Rh12Si5 (space group I4/m) by DFT (r2SCAN) -> mean atoms-in-molecules (AIM) charge on Rh -0.42 e, mean atoms-in-molecules (AIM) charge on Si 1.01 e
CuZrY (space group Cmcm) by DFT (r2SCAN) -> CIE 1976 lightness 79, CIELAB a* 0.00, b* (CIELAB color) 1, C*ab 1
PuLiKBr6 (space group P-31c) by r2SCAN+U -> magnetization 0.15 T
Ir9CoTi2 (space group P4/mmm) by DFT (r2SCAN) -> cell volume per atom 14 Å3/atom
CoCaBaF6 (space group P-31c) by r2SCAN+U -> mean atoms-in-molecules (AIM) charge on Ba 1.76 e, mean atoms-in-molecules (AIM) charge on Ca 1.67 e, mean atoms-in-molecules (AIM) charge on Co 1.54 e, mean atoms-in-molecules (AIM) charge on F -0.83 e
RhPt2Se6 (space group C2/m) by r2SCAN+rVV10 -> CIE 1976 lightness 76, CIELAB a* 0.00, b* (CIELAB color) -4, C*ab 4
CuSrGe (space group Imm2) by DFT (r2SCAN) -> σ_abs/V for a small spherical nanoparticle in water at λ = 400–700 nm 15 μm²/μm³, σ_abs/V for a small spherical nanoparticle in water at λ = 700–1350 nm 4.8 μm²/μm³
α-WCl6 by r2SCAN+rVV10 shifted to the HSE06 gap -> theoretical absorption edge offset above Eg 0.00 eV, optical absorption edge at 10 μm⁻¹ (direct transitions only) 2.76 eV, direct absorption coefficient at 589 nm 0.00 per μm, ideal solar cell efficiency η (thickness L = 0.5 μm, direct absorption) 10.6 %
In2Pd4Sr3 (space group C2/m) by DFT (r2SCAN) -> elastic stiffness constant C46 3.5 GPa
IrRhY2 (space group Fm-3m) by DFT (r2SCAN) -> reflectance (λ = 450 nm) 32 %, reflectance (λ = 550 nm) 53 %, reflectance (λ = 633 nm) 64 %, reflectance (λ = 650 nm) 65 %
SnTi5Sb2 (space group I4/mcm) by DFT (r2SCAN) -> heat of formation -0.5 eV/atom
C4H20I8N2O4Sb2 (space group P21/c) by r2SCAN + SOC -> spin-orbit-induced spin splitting in the valence band 0.00 meV, linear spin-splitting coefficient for holes 0.00 eV Å, SOC-induced conduction-band spin splitting 0.00 meV, linear spin-splitting coefficient of the conduction band 0.00 eV Å
ZnCuRu2Y4 (space group R-3m) by DFT (r2SCAN) -> occupation n_3d per Zn atom 9.9, Zn 3d-band center vs. EF (occupied states) -7.46 eV
Ir2RhMg5 (space group Pbam) by DFT (r2SCAN) -> theoretical Eg (with SOC) 0.00 eV
CaB2TeO6 (space group R-3) by DFT (r2SCAN) -> distance between the nearest boron and oxygen atoms 1.38 angstrom, distance between the nearest tellurium and oxygen atoms 2.19 angstrom, distance between the nearest calcium and oxygen atoms 2.37 angstrom
PaTmN2Se (space group I4mm) by hybrid DFT (HSE06) (remark: 4f levels left out) -> theoretical smallest direct gap 2.68 eV, theoretical Eg (with SOC) 2.29 eV, theoretical direct band gap with SOC 2.36 eV
Sn2InAg3 (space group Cmcm) by DFT (r2SCAN) -> CIE 1976 lightness 90, CIELAB a* 1, b* (CIELAB color) 2, C*ab 2
AlInMgSe4 (space group I-4) by hybrid DFT (HSE06) -> theoretical band-gap energy 2.9 eV
FeZnMg6O8 (space group P4/mmm) by DFT (r2SCAN) -> ⟨μ_spin(Fe)⟩ including induced moments 3.9 μ_B
SnAu2RhBa8 (space group P2/m) by DFT (r2SCAN) -> heat of formation -0.5 eV/atom
NiAg2Na2Cl6 (space group C2/m) by r2SCAN+U+rVV10 -> principal EFG component Vzz at the Na site 0.41 ×10²¹ V/m², ηQ(Na) 0.35, abs(CQ) for Na 1.03 MHz, Na NQR frequency ν_NQR (highest line) 0.526 MHz, principal EFG component Vzz at the Ag site -3.68 ×10²¹ V/m², ηQ(Ag) 0.33
NiPt3Ge4 (space group Pm) by DFT (r2SCAN) -> heat of formation -0.4 eV/atom
GaIn3Sr (space group I4mm) by DFT (r2SCAN) -> mean Sr Bader volume 22.0 Å³, mean In Bader volume 29.1 Å³, mean Ga Bader volume 25.2 Å³
NpGaRb2Br6 (space group P21/c) by r2SCAN+U -> VBM offset between the two spin channels 0.67 eV, E_CBM(opposite spin) − E_CBM 0.68 eV
IrZr2Si (space group P21/m) by DFT (r2SCAN) -> product of resistivity and electron mean free path along the least favourable axis 20.8 ×10⁻¹⁶ Ω m²
CdRbBr2F (space group P21/m) by r2SCAN+rVV10 shifted to the HSE06 gap -> refractive index n for 589 nm light polarised nearly normal to the b–c plane 1.77, principal index of refraction at λ = 589 nm with vibration direction 9° from c 1.82, refractive index along the b axis at 589 nm 1.86
AuNiYSi2 (space group I-4m2) by DFT (r2SCAN) -> plasma frequency 5.11 eV, rms Fermi velocity ⟨v_F²⟩^(1/2) 6.85 ×10⁵ m/s, resistivity–mean free path product (ρλ) 13.3 ×10⁻¹⁶ Ω m², smallest principal plasma frequency 4.59 eV, plasma frequency along the direction where it is highest 6.02 eV, resistivity–mean free path product along the best axis 9.99 ×10⁻¹⁶ Ω m²
BiSnZr (space group P4/nmm) by r2SCAN+rVV10 -> Fermi-level DOS including spin-orbit effects 0.33 per eV per atom
Ga4Sc3Y (space group P4/mmm) by DFT (r2SCAN) -> mean Y Bader volume 16.4 Å³, mean Sc Bader volume 12.6 Å³, mean Ga Bader volume 25.8 Å³
Ba5Zn (space group P4/mmm) by DFT (r2SCAN) -> principal EFG component Vzz at the Zn site 0.72 ×10²¹ V/m², ηQ(Zn) 0.00, abs(CQ) for Zn 2.13 MHz, Zn NQR frequency ν_NQR (highest line) 0.640 MHz
rock-salt ZnO by DFT (r2SCAN) -> elastic stiffness constant C11 262 GPa, elastic stiffness constant C12 159 GPa, elastic stiffness constant C44 95.4 GPa
Rh4CuAl5 (space group P4/mmm) by DFT (r2SCAN) -> bulk modulus 196 GPa